Calculated properties

thermal ALD of IrAl on Al/Ir-terminated IrAl(110) from Ir(Me-amd)(CO)2, then Al(C2H5)3 (doses: 10 Pa for 2 s then 100 Pa for 10 s, with 5 s purges, Me-amd: N,N'-dimethylacetamidinate) was studied in a mean-field microkinetic model on r2SCAN+rVV10//rev-vdW-DF2 (worse than guessing on published processes) (remark: this model missed its lab check; growth from the precursor alone may be false; the precursor already loosens a ligand as it lands; the model has no sink for the precursor's carbon, so any that stays limits growth; unlimited, CVD-like growth from an endless supply of gas, off the film's composition, with solid C favoured), where its net growth per cycle (GPC) of Ir at 200 °C equals 3.5 atoms/nm².
Within a mean-field microkinetic model on optB88-vdW//rev-vdW-DF2 (worse than guessing on published processes), two-step Ir-on-Ir(111) thermal ALD (pulse order [CpIr(CO)2] → N2H4) (doses: 10 Pa for 2 s then 100 Pa for 10 s, with 5 s purges) (remark: this model missed its lab check; the precursor already loosens a ligand as it lands; the model has no sink for the precursor's carbon, so any that stays limits growth; no growth of Ir; that may be false, as this functional puts deposition too far uphill) is found to have a net growth per cycle (GPC) of Ir at 100 °C of 0.00 atoms/nm².